First-principles data

r2SCAN meta-GGA gives an O atom (bonded to 4 In; 3.17 Å from the defect) at interstitial H (charge +1; as a hydroxyl; nearest metals In at 2.7 Å, In at 2.8 Å, Zn at 2.9 Å, In at 3.2 Å and In at 3.6 Å) in amorphous InGaZnO4 of low density (4.75 g/cm³) (remark: such values missed their lab check; a learned potential made the glass; includes a lasting rearrangement of the glass) a C_Q(¹⁷O) of 2.04 MHz and an EFG asymmetry parameter η of 0.76.

PBE0-D3(BJ)//ωB97X-D3(BJ) predicts that Br⁻ formation from gaseous SiHFBrI by electron-induced ion-pair dissociation, leaving SiHFI⁺ (remark: not checked against measurements) has a thermochemical threshold at 0 K of 8.48 eV.